Formula  Space group  System  Theory  Result
Ba2PtAu  Amm2  at 1.5 GPa  SevenNet-l3i5 (machine-learned potential)  lowest zone-center optical phonon frequency (negative if imaginary) 43.69 cm-1
monoclinic Ge1 Hf2 S4 Se2  Cm  [010] axis strained uniaxially by -1.5%  SevenNet-0+D3(BJ) (machine-learned potential)  lowest zone-center optical phonon frequency (negative if imaginary) 52.48 cm-1
triclinic Br1 Ca1 Cl5 Mg1 Tl2  P1  P = 4 GPa  r2SCAN meta-GGA  lowest zone-center optical phonon frequency (negative if imaginary) 37.10 cm-1; mean electronic dielectric constant ε_∞ 3.708; orientationally averaged refractive index in the long-wavelength limit 1.926
tetragonal As1 Pb1 Te2 Zr2  P-4m2  -  HSE06+D3(BJ)  lowest zone-center optical phonon frequency (negative if imaginary) 73.97 cm-1
trigonal Cd1 F6 Rb1 Y1  P312  -  r2SCAN meta-GGA  lowest zone-center optical phonon frequency (negative if imaginary) 62.93 cm-1; mean electronic dielectric constant ε_∞ 1.971; orientationally averaged refractive index in the long-wavelength limit 1.404; refractive index difference n_e − n_o -0.059
rhombohedral Ge1 In1 S4 Sb1  R3m  -  rVV10  lowest zone-center optical phonon frequency (negative if imaginary) -40.07 cm-1
orthorhombic Ba4 Se1 Te3  Pmmm  P = 1.5 GPa  r2SCAN meta-GGA  lowest zone-center optical phonon frequency (negative if imaginary) 42.95 cm-1; mean electronic dielectric constant ε_∞ 5.330; orientationally averaged refractive index in the long-wavelength limit 2.309
rhombohedral Al2 As1 In3 Sb4  R3m  -  SevenNet-l3i5 (machine-learned potential)  lowest zone-center optical phonon frequency (negative if imaginary) 23.21 cm-1